Computed values

ScAl2F9 [P-3m1] was studied in r2SCAN (remark: has imaginary modes), where its min. phonon freq. (imag. as negative) equals -49 cm⁻¹, its maximum phonon frequency equals 770 cm⁻¹ and its maximum ωLO(Γ) equals 770 cm⁻¹.

Within r2SCAN+U, ScVF6 [No. 225] (remark: has imaginary modes) is found to have a min. phonon freq. (imag. as negative) of -36 cm⁻¹, a maximum phonon frequency of 689 cm⁻¹ and a maximum ωLO(Γ) of 689 cm⁻¹.

Within r2SCAN, SrCaTi2O6 [No. 63] (remark: has imaginary modes) is found to have a min. phonon freq. (imag. as negative) of -112 cm⁻¹ and a maximum phonon frequency of 826 cm⁻¹.

Within r2SCAN, La3NbO7 [No. 63] (remark: has imaginary modes) is found to have a min. phonon freq. (imag. as negative) of -61 cm⁻¹ and a maximum phonon frequency of 809 cm⁻¹.

Within r2SCAN+rVV10, SnTaNbO6 [No. 8] (remark: has imaginary modes) is found to have a min. phonon freq. (imag. as negative) of -123 cm⁻¹, a maximum phonon frequency of 873 cm⁻¹ and a maximum ωLO(Γ) of 867 cm⁻¹.

Within r2SCAN, La4PtO7 [No. 12] (remark: has imaginary modes) is found to have a min. phonon freq. (imag. as negative) of -233 cm⁻¹, a maximum phonon frequency of 770 cm⁻¹ and a maximum ωLO(Γ) of 673 cm⁻¹.

AgAu3S2 [No. 166] was studied in r2SCAN+rVV10 (remark: has imaginary modes), where its min. phonon freq. (imag. as negative) equals -10 cm⁻¹, its maximum phonon frequency equals 396 cm⁻¹ and its maximum ωLO(Γ) equals 395 cm⁻¹.

ZnSO4 [Pnma] was studied in r2SCAN (remark: has imaginary modes), where its min. phonon freq. (imag. as negative) equals -43 cm⁻¹, its maximum phonon frequency equals 1249 cm⁻¹ and its maximum ωLO(Γ) equals 1249 cm⁻¹.

Ba2MnInS5 [No. 36] was studied in r2SCAN+rVV10 (remark: has imaginary modes), where its min. phonon freq. (imag. as negative) equals -15 cm⁻¹, its maximum phonon frequency equals 363 cm⁻¹ and its maximum ωLO(Γ) equals 361 cm⁻¹.

Ag3WO3F3 [R3] was studied in r2SCAN (remark: has imaginary modes), where its min. phonon freq. (imag. as negative) equals -23 cm⁻¹, its maximum phonon frequency equals 895 cm⁻¹ and its maximum ωLO(Γ) equals 894 cm⁻¹.

Within r2SCAN, KEuPO4 [Pnma] (remark: has imaginary modes) is found to have a min. phonon freq. (imag. as negative) of -49 cm⁻¹, a maximum phonon frequency of 1097 cm⁻¹ and a maximum ωLO(Γ) of 1094 cm⁻¹.

CuC5O2N2H3Br [Pmc21] was studied in r2SCAN+rVV10 (remark: has imaginary modes), where its min. phonon freq. (imag. as negative) equals -276 cm⁻¹ and its maximum phonon frequency equals 3374 cm⁻¹.

NbVO4 [No. 109] was studied in r2SCAN+U (remark: has imaginary modes), where its min. phonon freq. (imag. as negative) equals -59 cm⁻¹ and its maximum phonon frequency equals 820 cm⁻¹.

CuSeF6 [P-1] was studied in r2SCAN (remark: has imaginary modes), where its min. phonon freq. (imag. as negative) equals -337 cm⁻¹, its maximum phonon frequency equals 568 cm⁻¹ and its maximum ωLO(Γ) equals 568 cm⁻¹.

CaLa2CrO6 [P-1] was studied in r2SCAN+U (remark: has imaginary modes), where its min. phonon freq. (imag. as negative) equals -71 cm⁻¹ and its maximum phonon frequency equals 700 cm⁻¹.

BaYCuTeS2 [Cmcm] was studied in r2SCAN+rVV10 (remark: has imaginary modes), where its min. phonon freq. (imag. as negative) equals -27 cm⁻¹, its maximum phonon frequency equals 291 cm⁻¹ and its maximum ωLO(Γ) equals 291 cm⁻¹.